| formula | system | method | remark | Gibbs free energy barrier at 25 °C (largest rise from the reactants or any preceding minimum) [kJ mol⁻¹] | lg(k/s⁻¹) per bond from Eyring theory at 25 °C and c(etchant) = 1 mol/L |
|---|---|---|---|---|---|
| Si–Br bond scission via acid hydrolysis with H₃O⁺(aq) in the post-halogen-etch silicon model cluster Si(SiH₃)₃–Br | 3 further explicit waters, etchant at 1 mol/L, associative path | r²SCAN-D4/SMD//B3LYP-D4 | this method missed its lab check; rough, as its top isn't a saddle; probably too high, as the hydronium must stay beside the bond | 87.1 | -2.5 |